Computed values

Hf-Zr-Rh compound Hf3ZrRh2 (No. 123), neutral V(Rh) center, 24-atom supercell, elemental reference states
functional: PET-OMat-S (machine-learned potential)
defect formation energy: 2.61 eV

Hf3B2Bi (No. 194), neutral V(Bi) center, 36-atom supercell, elemental reference states
functional: DFT (PBEsol)
defect formation energy: 2.17 eV

Hf4NbC2N3 (No. 12), neutral V(N) center (next to 6 Hf), 30-atom supercell, elemental reference states
functional: optB88-vdW
remark: doubtful: it includes the strain energy of another functional's geometry
defect formation energy: 3.98 eV

ScPtPd2 (P4/mmm), neutral Sc vacancy, 32-atom cell, from the pure elements
functional: HSE06 hybrid DFT
remark: doubtful: it includes the strain energy of another functional's geometry
defect formation energy: 5.68 eV

Cs2AcLaS4 (P2/m), neutral La-on-Ac antisite, 32-atom cell, from the pure elements
functional: HSE06 hybrid DFT
remark: doubtful: it includes the strain energy of another functional's geometry
defect formation energy: -0.04 eV

ytterbium ruthenium silicide (YbRu2Si2) (No. 139), neutral V(Si) center, 25-atom supercell, elemental reference states
functional: MACE-MPA-0 (machine-learned potential)
defect formation energy: 4.14 eV

GeSiC2 (R3m), neutral Si vacancy, 28-atom cell, from the pure elements
functional: rev-vdW-DF2
defect formation energy: 3.80 eV

potassium sodium silver phosphide (KNa2Ag3P2) (No. 166), neutral Na(K) center, 32-atom supercell, elemental reference states
functional: r2SCAN meta-GGA
defect formation energy: 0.51 eV

Cd5S2Se3 (C2), neutral O interstitial, 40-atom cell, from the pure elements
functional: DFT-LDA
remark: doubtful: it includes the strain energy of another functional's geometry
defect formation energy: -0.55 eV

lanthanum nickel aluminum germanide (LaNiAl4Ge2) (No. 166), neutral V(La) center, 32-atom supercell, elemental reference states
functional: PET-OMAD-S (machine-learned potential)
defect formation energy: 3.76 eV

TaPt2S3Se3 (No. 156), neutral V(S) center (site 2 of 3), 36-atom supercell, elemental reference states
functional: rVV10
defect formation energy: 1.81 eV

Cd4Zn3S5Te2 (R3m), neutral Cu interstitial, 42-atom cell, from the pure elements
functional: PET-OMat-S (machine-learned potential)
defect formation energy: 1.22 eV

magnesium gallium nitride (Mg6Ga5N) (No. 167), neutral V(Ga) center (10-fold site), 24-atom supercell, elemental reference states
functional: PET-MAD-S 1.6 (machine-learned potential)
defect formation energy: 0.77 eV

Ca-Ir-Sn compound Ca3IrSn3 (No. 2), neutral Ca(i) center, 28-atom supercell, elemental reference states
functional: DFT-LDA
remark: doubtful: it includes the strain energy of another functional's geometry
defect formation energy: 0.24 eV

Ca-La-Ni compound Ca3LaNi8 (No. 160), neutral V(Ca) center (next to 4 Ca and 12 Ni), 36-atom supercell, elemental reference states
functional: r²SCAN+rVV10
remark: doubtful: it includes the strain energy of another functional's geometry
defect formation energy: 1.00 eV

Cr-Pt-Al compound CrPt2Al (No. 123), neutral Al(Cr) center, 32-atom supercell, elemental reference states
functional: PET-OMat-S (machine-learned potential)
defect formation energy: -1.43 eV

zinc chromium gallium selenide (Zn2Cr3GaSe8) (No. 166), neutral V(Zn) center, 28-atom supercell, elemental reference states
functional: TM
remark: not the ground state; doubtful: it includes the strain energy of another functional's geometry
defect formation energy: 1.92 eV

Ga5Al3AsSb7 (No. 25), neutral Ga(Al) center (site 2 of 3), 32-atom supercell, elemental reference states
functional: DFT (PBEsol)
defect formation energy: 0.00 eV

Ba-Ag-Zn-Ga compound Ba2Ag4Zn3Ga (No. 115), neutral V(Ag) center (site 1 of 3), 30-atom supercell, elemental reference states
functional: r2SCAN meta-GGA
defect formation energy: 0.58 eV

SiSn (No. 156), neutral V(Si) center (site 1 of 4), 32-atom supercell, Sn-rich conditions
functional: N12
remark: doubtful: it includes the strain energy of another functional's geometry
defect formation energy: 1.74 eV

magnesium platinum silicide (MgPt2Si2) (No. 12), neutral Pt(Mg) center, 30-atom supercell, elemental reference states
functional: MACE-MPA-0 (machine-learned potential)
defect formation energy: 1.09 eV

Ta-Nb-Mo compound TaNb3Mo4 (No. 47), neutral V(Nb) center (site 1 of 2), 32-atom supercell, elemental reference states
functional: r2SCAN meta-GGA
defect formation energy: 4.80 eV

YAlSi2 (P-3m1), neutral Y vacancy, 32-atom cell, from the pure elements
functional: MS-B86bl
remark: doubtful
defect formation energy: 3.07 eV

Mn-Fe-Pt-Ni compound MnFe2Pt2Ni5 (No. 12), neutral Pt(Ni) center (next to 4 Fe, 3 Mn, 4 Ni and 1 Pt), 30-atom supercell, elemental reference states
functional: DFT (PBEsol)
defect formation energy: -0.32 eV